Calculated properties

| Compound | Space group | Case | Method | VBM depth below vacuum [eV] |
|---|---|---|---|---|
| LuNbO$_{4}$ | No. 141 | (110)-oriented surface, 7.6-Å-thick slab | GGA-PBE | 7.2 |
| LaCl3 | - | (0001) film, about 9 Å thick, with F for the outermost Cl | GGA-PBE | 6.9 |